{"formula": "Ba3Nb2O8", "sg": "C2/m", "xc": "r2SCAN", "crystal density [g/cm^3]": 5.33, "cohesive energy per atom [eV/atom]": 6.35}
{"formula": "Hf2Ag3B3", "sg": "C2/c", "xc": "r2SCAN", "crystal density [g/cm^3]": 10.90, "formation energy ΔE_cp relative to the most competing phases [meV per atom]": 52, "cohesive energy per atom [eV/atom]": 5.55, "D(E_F) [per eV per atom]": 0.22}
{"formula": "MgCr2ZrTe5", "sg": "C2/m", "xc": "r2SCAN+rVV10", "crystal density [g/cm^3]": 6.09, "formation energy ΔE_cp relative to the most competing phases [meV per atom]": 51, "cohesive energy per atom [eV/atom]": 3.80, "D(E_F) [per eV per atom]": 0.43}
{"formula": "MnRh3Sb4", "sg": "Pbam", "xc": "r2SCAN+rVV10", "crystal density [g/cm^3]": 9.02, "formation energy ΔE_cp relative to the most competing phases [meV per atom]": 58, "cohesive energy per atom [eV/atom]": 4.47, "D(E_F) [per eV per atom]": 0.40}
{"formula": "LaYIrO5", "sg": "P2/m", "xc": "r2SCAN", "crystal density [g/cm^3]": 7.25, "formation energy ΔE_cp relative to the most competing phases [meV per atom]": 60, "cohesive energy per atom [eV/atom]": 6.36, "D(E_F) [per eV per atom]": 0.13}
{"formula": "Ti2V11Al3", "sg": "Pm-3m", "xc": "r2SCAN", "crystal density [g/cm^3]": 5.19, "formation energy ΔE_cp relative to the most competing phases [meV per atom]": -14, "cohesive energy per atom [eV/atom]": 4.70}
{"formula": "GeSe (germanium selenide)", "sg": "R-3m", "case": "no spin", "experimental value": "GeSe (Pnma): density 5.6 g/cm³, cohesive energy 642 kJ/mol, or 3.33 eV per atom (heats of formation)", "xc": "r2SCAN+rVV10", "crystal density [g/cm^3]": 5.30, "cohesive energy per atom [eV/atom]": 3.62}
{"formula": "Mg4(BN2)(CN2)2F", "sg": "P21/m", "xc": "r2SCAN+rVV10", "crystal density [g/cm^3]": 2.36, "formation energy ΔE_cp relative to the most competing phases [meV per atom]": 78, "cohesive energy per atom [eV/atom]": 5.36}
{"formula": "SnMo2Se5", "sg": "P1", "xc": "r2SCAN+rVV10", "crystal density [g/cm^3]": 6.45, "formation energy ΔE_cp relative to the most competing phases [meV per atom]": 20, "cohesive energy per atom [eV/atom]": 4.29}
{"formula": "Bi2PdHfSe6", "sg": "C2/m", "xc": "r2SCAN+rVV10", "crystal density [g/cm^3]": 7.19, "formation energy ΔE_cp relative to the most competing phases [meV per atom]": 88, "cohesive energy per atom [eV/atom]": 3.91}
{"formula": "YMo4N5", "sg": "Pbcm", "xc": "r2SCAN", "crystal density [g/cm^3]": 7.28, "cohesive energy per atom [eV/atom]": 5.75, "D(E_F) [per eV per atom]": 0.348}
{"formula": "GaSi3N5", "sg": "Cm", "xc": "r2SCAN", "crystal density [g/cm^3]": 3.88, "formation energy ΔE_cp relative to the most competing phases [meV per atom]": 134, "cohesive energy per atom [eV/atom]": 5.54}
{"formula": "MnSb2Se4", "sg": "R-3m", "xc": "r2SCAN+rVV10", "crystal density [g/cm^3]": 5.79, "cohesive energy per atom [eV/atom]": 3.29}
{"formula": "Cr4CH2", "sg": "Pbam", "xc": "r2SCAN", "crystal density [g/cm^3]": 5.98, "formation energy ΔE_cp relative to the most competing phases [meV per atom]": 136, "cohesive energy per atom [eV/atom]": 3.71, "D(E_F) [per eV per atom]": 0.33}
{"formula": "ZrTi2O5", "sg": "Cmcm", "xc": "r2SCAN+U", "crystal density [g/cm^3]": 4.31, "formation energy ΔE_cp relative to the most competing phases [meV per atom]": 30}
{"formula": "zinc-blende cobalt(II) oxide", "experimental value": "CoO (Fm-3m): density 6.46 g/cm³", "xc": "r2SCAN+U", "crystal density [g/cm^3]": 5.25, "formation energy ΔE_cp relative to the most competing phases [meV per atom]": -69}
{"formula": "CsSbO2", "sg": "C2/c", "xc": "r2SCAN", "crystal density [g/cm^3]": 4.94, "formation energy ΔE_cp relative to the most competing phases [meV per atom]": -37, "cohesive energy per atom [eV/atom]": 3.86}
{"formula": "PtWSe4", "sg": "P312", "xc": "rev-vdW-DF2", "crystal density [g/cm^3]": 9.09, "D(E_F) [per eV per atom]": 0.10}
{"formula": "AgPtAuO2", "sg": "P2/m", "xc": "r2SCAN", "crystal density [g/cm^3]": 12.88, "formation energy ΔE_cp relative to the most competing phases [meV per atom]": 44, "D(E_F) [per eV per atom]": 0.26}
{"formula": "VO(PO4) (vanadyl phosphate)", "sg": "Ama2", "xc": "r2SCAN", "crystal density [g/cm^3]": 2.46, "formation energy ΔE_cp relative to the most competing phases [meV per atom]": 39, "cohesive energy per atom [eV/atom]": 5.57}
{"formula": "Ca4AuSb3", "sg": "P21/m", "xc": "r2SCAN", "crystal density [g/cm^3]": 4.78, "formation energy ΔE_cp relative to the most competing phases [meV per atom]": 58, "cohesive energy per atom [eV/atom]": 3.48, "D(E_F) [per eV per atom]": 0.21}
{"formula": "Ca2TaN3", "sg": "Cmc21", "case": "no spin", "xc": "r2SCAN", "crystal density [g/cm^3]": 5.18, "cohesive energy per atom [eV/atom]": 5.89}
{"formula": "BiScIrO6", "sg": "P312", "xc": "r2SCAN+rVV10", "crystal density [g/cm^3]": 7.81, "formation energy ΔE_cp relative to the most competing phases [meV per atom]": 42, "cohesive energy per atom [eV/atom]": 5.28}
{"formula": "TiRu2O6", "sg": "P21/c", "xc": "r2SCAN", "crystal density [g/cm^3]": 6.13, "formation energy ΔE_cp relative to the most competing phases [meV per atom]": 12, "cohesive energy per atom [eV/atom]": 5.71, "D(E_F) [per eV per atom]": 0.29}